crystal & functional & remark & result \\
\hline
single Cu adatom on a 1-ML pseudomorphic Ta overlayer on W(110) & PBEsol & not checked against measurements; the added element's arrangement is assumed & adatom migration barrier for hopping in the most favourable direction 0.301 eV \\
single Co adatom on a 1-ML pseudomorphic W overlayer on Ru(0001) & RPBE & not checked against measurements; functionals disagree on its spin; the added element's arrangement is assumed & adatom migration barrier for hopping in the most favourable direction 0.195 eV \\
isolated Ir adatom on strained Ti(0001) (in-plane ε_xx = ε_yy = −1.5%) & RPBE & not checked against measurements & adatom migration barrier for hopping in the most favourable direction 0.291 eV \\
lone Mo adatom on the Si-alloyed Cu(100) surface, with Si in 25% of top-layer sites & r2SCAN+rVV10 & not checked against measurements; the adatom is metastable, as it's lower once it enters or rearranges the surface; functionals disagree on its spin; the added element's arrangement is assumed & adatom migration barrier for hopping in the most favourable direction 0.759 eV; adatom–substrate atom exchange barrier 0.332 eV \\
a single Rh adatom on two layers of pseudomorphic Cu on Rh(111) & r2SCAN+rVV10 & not checked against measurements; the program warned about an electronic state; the slab's magnetism may be an artefact; the added element's arrangement is assumed & adatom migration barrier for hopping in the most favourable direction 0.118 eV; adatom–substrate atom exchange barrier 0.255 eV \\
a single Rh adatom on bare ZrN(100) & RPBE & the same calculation in r2SCAN+rVV10 missed its lab check on barriers; the program warned about an electronic state & adatom migration barrier for hopping in the most favourable direction 0.766 eV \\
isolated Ru atom adsorbed on Ta(110) covered by two pseudomorphic W overlayers & PBEsol & not checked against measurements; the added element's arrangement is assumed & adatom migration barrier for hopping in the most favourable direction 0.839 eV \\
a single Ge adatom on Co(0001) & RPBE & the same calculation in r2SCAN+rVV10 missed its lab check on barriers & adatom migration barrier for hopping in the most favourable direction 0.016 eV \\